Crystal & Symmetry & Functional & Density [g/cm³] & Energy above competing phases [meV/atom] & Cohesive energy [eV/atom] \\
\hline
F5 I1 Sc2 & Cmmm & r2SCAN & 2.98 & 20 & 5.48 \\